Q: What does vdW-DF-C09 give for Zr at the Hf position (Zr_Hf) in HfTi5N5 (C2/m) (on 1 of 4 sublattice sites)?
A: The DOS near E_F (about ±0.4 eV) is 0.476 states/eV per atom.

Q: What does GGA-PBEsol give for a neutral Nb monovacancy (V_Nb) (site 4 of 4) in HfTaNb6 (Amm2) (supercell of 32 atoms)?
A: The DOS near E_F (about ±0.4 eV) is 1.330 states/eV per atom.

Task: estimate the GGA-PBEsol result for the (010) surface of ordered Hf0.5Zr0.5N (Pmmn) (slab thickness = 9.0 Å).
Answer: workfunction 2.20 eV

Q: What does HSE give for the (11-20) surface of Cu7Al (R-3m) (slab thickness = 3.9 Å) (remark: doubtful: it includes the strain energy of another functional's geometry)?
A: The surface formation energy is 1.42 J m-2.

Task: estimate the HSE12 result for FeCo5Ni12 (Cmmm).
Answer: magnetic moment per atom 1.27 Bohr magnetons per atom

Q: What does BEEF-vdW give for Cu at the Zn position (Cu_Zn) (site 2 of 3) in zinc silicate-V (on 1 of 8 sublattice sites)?
A: The calculated ε(lowest unoccupied) − ε(highest occupied) is 0.135 eV.

Task: estimate the LAK result for a neutral Si-on-Pt antisite (site 4 of 4) in TiPt4Pd3Si8 (Pm) (32-atom cell).
Answer: DOS near E_F (about ±0.4 eV) 0.350 states/eV per atom

Task: estimate the GGA-PBEsol result for the (110) surface of TaNbWSi6 (Fmm2) (slab thickness = 8.0 Å).
Answer: DOS near E_F (about ±0.2 eV) 0.446 states/eV per atom

Q: What does PBEsol+SOC give for the (110) surface of rock-salt thulium arsenide (Fm-3m) (slab thickness = 6.1 Å)?
A: The workfunction is 3.86 eV.

Task: estimate the r²SCAN result for Mg3Pb4S7 (R-3m).
Answer: a 3.961 angstrom and lattice parameter c 70.08 angstrom

Q: What does mBEEF give for MgY2Au (P4/mmm)?
A: The DOS near E_F (about ±0.2 eV) is 0.713 states/eV per atom and the avg. Fermi velocity v_F is 4.110 10⁵ m/s.

Q: What does AM05 give for Au at the Pd position (Au_Pd) in BaLaPd2Ga2 (P-3m1) (on 1 of 8 sublattice sites)?
A: The DOS near E_F (about ±0.4 eV) is 0.827 states/eV per atom.

Task: estimate the PET-MAD-S 1.6 (machine-learned potential) result for the (10-11) surface of TiMo2 (P-3m1) (slab thickness = 8.9 Å).
Answer: surface formation energy 2.92 J m-2

Q: What does r²SCAN give for HfMoN (P4/nmm)?
A: The DOS near E_F (about ±0.4 eV) is 0.383 states/eV per atom.

Q: What does GGA-PBEsol give for the (10-11) surface of hcp tin (slab thickness = 10.2 Å)?
A: The workfunction is 4.23 eV.
Experimentally, Sn (phase not stated) has a work function of 4.42 eV (relatively uncertain value, contact potential difference).

Q: What does r²SCAN give for a neutral Ni monovacancy (V_Ni) (8-fold site) in Sc2Ni3Sn2 (R3m) (supercell of 28 atoms) (remark: doubtful: a label or description may not fit the structure that was computed)?
A: The average outward displacement of the defect's nearest neighbors is -0.034 angstrom.

Task: estimate the SCAN+rVV10 result for a neutral Te monovacancy (V_Te) (site 1 of 6) in Cd4HgZnTe6 (Cm) (36-atom cell, chemical potentials of the pure elements) (remark: doubtful: it includes the strain energy of another functional's geometry).
Answer: formation energy 2.85 eV

Task: estimate the rVV10 result for HfTi2Te6 (P-31m).
Answer: single-crystal elastic constant C33 45.31 GPa, single-crystal elastic constant C44 14.73 GPa and Hill-averaged Poisson ratio 0.254

Task: estimate the r²SCAN result for Sc6Ga2O (Fm-3m).
Answer: DOS near E_F (about ±0.4 eV) 0.983 states/eV per atom

Q: What does GGA-PBEsol give for Sc substituting for Ca (site 2 of 2) in Ca3As2P (P-62m) (1 in 18)?
A: The DOS near E_F (about ±0.4 eV) is 0.150 states/eV per atom.

Q: What does HSE give for Zr3N (R-3c) (remark: doubtful: it includes the strain energy of another functional's geometry)?
A: The formation energy is -1.00 eV atom⁻¹.

Task: estimate the HSE result for Ti3Ir2Ge3 (P-62m).
Answer: DOS near E_F (about ±0.4 eV) 0.471 states/eV per atom

Task: estimate the HSE result for the (100) surface of NbRh5 (Cmmm) (slab thickness = 3.8 Å).
Answer: workfunction 4.77 eV

Q: What does r²SCAN give for Sn substituting for Al in Sc3Zn8Al (R3m) (1 in 4)?
A: The a is 5.191 angstrom, the lattice parameter c is 25.23 angstrom, the mean dopant-site bond length (CN = 16) is 3.113 angstrom and the relative change in volume per atom is 1.122 %.